Simulation summary

Calculations on a recoiling Si atom in SiO2 (α-quartz structure, PKA coordinated by 4 O, 180-atom supercell, T = 0 K, recoil direction ~3° from [11-20] and 56° from the direction to a bonded neighbor, impact parameter 0.3 Å to the Si atom 4.9 Å ahead, single trajectory at a PKA energy of 35.7 eV) with r2SCAN molecular dynamics yield a potential energy over the perfect crystal's (at 415.09 fs) of 14.24 eV.
Calculations on a recoiling N atom in GaN in P63mc (wurtzite structure, bonded to 4 Ga, 192-atom cell at 0 K, kicked along [0.19 0.81 -1 0.17], 14° from pointing at a bonded neighbour, on a line that passes 0.5 Å from the Ga atom 1.9 Å ahead, one trajectory after a recoil of 20.6 eV) with r2SCAN molecular dynamics yield a potential energy over the perfect crystal's (at 291.63 fs) of 13.16 eV and a potential energy over the perfect crystal's (at 438.37 fs) of 11.29 eV.
With r2SCAN molecular dynamics, we obtain for a recoiling B atom in BN (hexagonal BN structure, atom with 3 N neighbours, 192 atoms at 0 K, lattice from r2SCAN+rVV10, recoil direction [-0.54 -0.46 1 0.4] (43° from a bond), passing 0.8 Å from the B atom 5.0 Å along the path, one run with a 32.6 eV recoil) a potential energy over the perfect crystal's (at 258.31 fs) of 19.27 eV and a potential energy over the perfect crystal's (at 384.69 fs) of 16.96 eV.
With r2SCAN meta-GGA, we obtain for a recoiling Si atom in Si2N2O (sinoite structure (c < b < a), 3 N and 1 O neighbours, 200-atom cell, 0 K, knock-on about 3° from [001], 12° from a bonded-neighbour direction, line of flight 0.2 Å from the Si atom 4.8 Å ahead, one 22.6 eV recoil event) (remark: not checked against measurements) a potential energy over the perfect crystal's (at the trajectory's highest frame) of 16.39 eV.
Calculations on a recoiling Se atom in WSe2 (2H polytype, bonded to 3 W, 150-atom cell at 0 K, at r2SCAN+rVV10's lattice, kicked along [0.8 -1 0.2 -0.14], 60° from pointing at a bonded neighbour, on a line that passes 1.5 Å from the Se atom 3.0 Å ahead, one trajectory after a recoil of 15.7 eV) with r2SCAN molecular dynamics (remark: may be off, as a trajectory didn't conserve energy well) yield a potential energy over the perfect crystal's (at 6.66 fs) of 0.89 eV, a potential energy over the perfect crystal's (at 8.53 fs) of 1.38 eV, a potential energy over the perfect crystal's (at 12.38 fs) of 2.57 eV, a potential energy over the perfect crystal's (at 18.51 fs) of 4.59 eV, a potential energy over the perfect crystal's (at 27.65 fs) of 6.95 eV and a potential energy over the perfect crystal's (at 40.94 fs) of 8.12 eV.
With RPBE on r2SCAN geometries, we obtain for a recoiling Mo atom in MoS2 (2H phase, CN = 6 (S), 150-atom supercell, T = 0 K, r2SCAN+rVV10 lattice parameters, v₀ ∥ [-1 0.52 0.48 0.11], 36° from a bond axis, miss distance 0.9 Å to the Mo atom 3.0 Å ahead, single MD trajectory, 32.6 eV PKA) (remark: not checked against measurements) a potential energy over the perfect crystal's (at the trajectory's highest frame) of 23.49 eV.
With r2SCAN meta-GGA, we obtain for a recoiling Al atom in AlF3 (α-AlF3, coordination 6 (F), 176-atom cell at 0 K, knock-on direction ≈3° from [0001] and 52° from the nearest bonded neighbour, miss distance 1.4 Å to the F atom 1.1 Å ahead, single run with 9.09 eV recoil energy) (remark: not checked against measurements) a potential energy over the perfect crystal's (at the trajectory's highest frame) of 7.57 eV.
With HSE06 on r2SCAN geometries, we obtain for a recoiling O atom in HfO2 (monoclinic baddeleyite, a < b < c, β = 99°, PKA coordinated by 3 Hf, 192-atom supercell at 0 K, recoil direction about 3° from [100] and 34° from the direction to a bonded neighbor, impact parameter 1.1 Å to the O atom 2.8 Å ahead, single trajectory at a PKA energy of 27.1 eV) (remark: not checked against measurements) a potential energy over the perfect crystal's (at the trajectory's highest frame) of 18.83 eV.
With r2SCAN molecular dynamics, we obtain for a recoiling Te atom in Sb2Te3 (tetradymite, 140-atom cell, T = 0 K, lattice relaxed with r2SCAN+rVV10, knock-on atom with 3 Sb neighbours, direction about 3° from pointing straight away from one of them, 86° from pointing straight at a bonded neighbour, 122° to the c axis, 1.2 Å miss distance from the Te atom 3.7 Å ahead, one MD trajectory, recoil energy 11.9 eV) a potential energy over the perfect crystal's (at 7.85 fs) of 0.17 eV, a potential energy over the perfect crystal's (at 10.52 fs) of 0.29 eV, a potential energy over the perfect crystal's (at 15.9 fs) of 0.59 eV, a potential energy over the perfect crystal's (at 24.13 fs) of 1.18 eV, a potential energy over the perfect crystal's (at 35.54 fs) of 2.39 eV and a potential energy over the perfect crystal's (at 51.55 fs) of 5.42 eV.
Calculations on a recoiling C atom in hexagonal SiC in P63mc (single 22.6 eV recoil event, 4H structure, one of the nonequivalent lattice sites, 4-fold coordinated by Si, 192-atom simulation cell, T = 0 K, initial velocity ~3° from directly away from a bonded atom, at 68° to a nearest-neighbor direction and 112° to the c-axis, aimed 1.6 Å wide of the Si atom 3.2 Å ahead) with r2SCAN molecular dynamics yield a potential energy over the perfect crystal's (at 2.36 fs) of 1.64 eV, a potential energy over the perfect crystal's (at 3.55 fs) of 3.02 eV, a potential energy over the perfect crystal's (at 4.77 fs) of 4.52 eV, a potential energy over the perfect crystal's (at 7.33 fs) of 8.03 eV, a potential energy over the perfect crystal's (at 10.92 fs) of 13.13 eV and a potential energy over the perfect crystal's (at 16.38 fs) of 15.89 eV.
With PBEsol on r2SCAN geometries, we obtain for a recoiling W atom in WS2 (2H polytype, 6-fold S-coordinated, 150-atom supercell at 0 K, r2SCAN+rVV10 lattice constants, recoil along [-0.32 1 -0.68 -0.47], 16° from the nearest bond direction, impact parameter 0.7 Å to the S atom 2.3 Å ahead, single trajectory at a 18.8 eV recoil) (remark: not checked against measurements) a potential energy over the perfect crystal's (at the trajectory's highest frame) of 14.54 eV.
With RPBE on r2SCAN geometries, we obtain for a recoiling Ga atom in cubic GaP in F-43m (single 9.95 eV recoil event, 4 P nearest neighbours, 144-atom supercell at 0 K, initial velocity ~3° from [-1-1-1] and 68° from the vector to one of those neighbours, aimed to miss the P atom 4.0 Å ahead by 2.1 Å) (remark: not checked against measurements) a potential energy over the perfect crystal's (at the trajectory's highest frame) of 8.02 eV.
Calculations on a recoiling O atom in ZnGaInO4 (Ga/Zn-ordered layered cell with b shortest and c longest, coordinated by 2 Ga and 2 Zn, 182-atom cell, 0 K, kick direction [0.08 1 0.03], 40° off the closest bond direction, missing the O atom 3.2 Å downrange by 0.6 Å, one MD trajectory at 17.2 eV recoil energy) with RPBE on r2SCAN geometries (remark: not checked against measurements; may be off, as a trajectory didn't conserve energy well; may depend on the k-points and the cell's size) yield a potential energy over the perfect crystal's (at the trajectory's highest frame) of 12.46 eV.